Calculated properties

According to HSE06, Mn2Fe5Co(11-20) (space group P3m1, no. 156) (film thickness 4.9 Å) has a calculated bandgap energy of 0.0 eV.
According to MS1, the (0 0 1) facet of rubidium (Rb) (space group I4/mmm, no. 139) (film thickness 5.3 Å) has a calculated bandgap energy of 0.0 eV. When bulk Rb (phase not stated) is measured, the band gap is 0 eV (a metal, no gap).
At the LDA level, SnPbSi6C4Ge4 (space group Amm2, no. 38) shows a calculated bandgap energy of 0.0 eV.
At the HSE06 level, Mg4Co(0 0 1) (space group C2/c, no. 15) (film thickness 7.8 Å) shows a calculated bandgap energy of 0.0 eV.
According to PBEsol, Ta3WC3(11-20) (space group R3m, no. 160) (film thickness 7.7 Å) has a calculated bandgap energy of 0.0 eV.
According to HSE06, the (010) surface of TlNi3O6 (space group C2/m) (4.2 Å film) has a calculated bandgap energy of 0.0 eV.
At the HISS level, Cu7Al3(1 0 0) (space group C2/m, no. 12) (film thickness 6.4 Å) shows a calculated bandgap energy of 0.0 eV.
According to HSE06@PBE, KO3I(0 1 0) (space group P21/m, no. 11) (film thickness 9.6 Å) has a calculated bandgap energy of 4.6 eV. Experimentally, bulk KO3I (P1) has an optical gap of 4.02 eV (single crystal, 298 K, optical absorption edge).
At the HSE06 level, Ag4Sn2Se5(10-11) (space group R-3m, no. 166) (film thickness 3.6 Å) shows a calculated bandgap energy of 0.0 eV.
According to HISS, Au6In3Sb2 (space group P21/c) has a calculated bandgap energy of 0.0 eV.
At the HSE06 level, a (110) film of Na2LiCoH6 (about 7 Å thick, with F for the outermost H) shows a calculated bandgap energy of 3.6 eV.
According to HSE06, Ni8SnAs2(1 0 0) (space group P-1, no. 2) (film thickness 12.3 Å) has a calculated bandgap energy of 0.0 eV.
At the r²SCAN level, La8Pt2Se2Te3S (space group C2/m, no. 12) shows a calculated bandgap energy of 0.0 eV.
According to v2-sregTM, TaPt (space group Pmma, no. 51) has a calculated bandgap energy of 0.0 eV. When TaPt (phase not stated) is measured, the band gap is 0 eV (a metal, no gap).
At the r²SCAN level, anticotunnite lithium sulfide(0 1 0) (film thickness 5.6 Å) shows a calculated bandgap energy of 3.6 eV.
According to v2-sregTM, Zr2Co2Sn(1 1 0) (space group Cmmm, no. 65) (film thickness 14.9 Å) has a calculated bandgap energy of 0.0 eV.
According to LDA (VWN), an ultrathin sheet of TiNbMoS6 has a calculated bandgap energy of 0.0 eV.
At the AM05 level, TaNb2Mn3(1 1 0) (space group P4/mmm, no. 123) (film thickness 6.4 Å) shows a calculated bandgap energy of 0.0 eV.
According to MGGAC, the (010) surface of AuAsTe4 (space group C2/m) (6.3 Å film) has a calculated bandgap energy of 0.2 eV.
According to HSE06, the (110) surface of LaCoPdSb2 (space group P4/nmm) (9.0 Å film) has a calculated bandgap energy of 0.0 eV.
According to vdW-DF2, Zr6SiSb2(10-10) (space group P-62m, no. 189) (film thickness 19.5 Å) has a calculated bandgap energy of 0.0 eV.
At the LDA level, Sc2Rh4ZnIn (space group C2/m, no. 12) shows a calculated bandgap energy of 0.0 eV.
At the HSE12s level, TiVO4 (space group P212121, no. 19) shows a calculated bandgap energy of 3.0 eV.
According to HSE06, Ag2Ga2GeO6 (space group C2/m) has a calculated bandgap energy of 2.4 eV.
According to PBEsol, the (110) surface of VMn2Ga (space group Fm-3m) (6.1 Å film) (remark: doubtful) has a calculated bandgap energy of 0.0 eV.
At the r²SCAN level, La3B4(1 0 0) (space group Immm, no. 71) (film thickness 4.8 Å) shows a calculated bandgap energy of 0.0 eV.
At the HSE06 level, ZnCoTe2O6 (space group P21/c, no. 14) shows a calculated bandgap energy of 3.8 eV.
At the HISS+SOC level, La2Hf2O5Se2(1 0 1) (space group I4/mmm, no. 139) (film thickness 8.0 Å) shows a calculated bandgap energy of 3.2 eV.
At the rev-vdW-DF2 level, an ultrathin sheet of lead(II) oxide (PbO) (space group Pnma, no. 62) (2-layer stack) shows a calculated bandgap energy of 2.0 eV. Measurements on bulk PbO (phase not stated) find a band gap of 1.9 eV (298 K).
According to HSE06, Sr2MoW3S12 (space group C2, no. 5) has a calculated bandgap energy of 1.2 eV.
According to r²SCAN, Ag2PdSn (space group P-6m2, no. 187) has a calculated bandgap energy of 0.0 eV.
At the PBEsol level, BaZnTiSe4(1 0 0) (space group P4/nbm, no. 125) (film thickness 16.3 Å) shows a calculated bandgap energy of 1.7 eV.